DFT results

Al3Pt2Y in No. 191 by DFT (PBEsol) → lowest optical phonon at the zone centre (negative if imaginary) 98.44 cm⁻¹
CrB4 in Immm by DFT (PBEsol) → lowest optical phonon at the zone centre (negative if imaginary) 400.9 cm⁻¹
GaLiSeS in No. 24, +0.75% (001) biaxial strain by r2SCAN meta-GGA → lowest optical phonon at the zone centre (negative if imaginary) 91.05 cm⁻¹, mean electronic relative permittivity 4.953, long-wavelength refractive index (mean over directions) 2.225
AlFe2Zr2 in No. 71, under uniaxial strain of -3% in the [100] direction by EAM (force field) → lowest optical phonon at the zone centre (negative if imaginary) 65.64 cm⁻¹